Calculated properties

A surface Hf atom (bonded to 4 O, and to C of the adsorbate; 0.8 Å below the adsorbate-free surface's top heavy atom) beside reacted AlEt3 (split into C4H10Al (on Hf and O) and C2H5 (on Hf)) on clean m-HfO₂(001) (θ = 0.95 nm⁻²) was studied in HSE06 ΔSCF on r2SCAN+rVV10 geometries (remark: its lab check passed, but had no case like this; the surface is metastable, as it has a lower form; its calibration, in a metal, may not carry over; other products may be lower; less sure for a transition metal in a compound), where its binding energy Eb of the hafnium 4f7/2 level with respect to the vacuum level of the surface without adsorbates (calibrated to one measured line) equals 21.76 eV.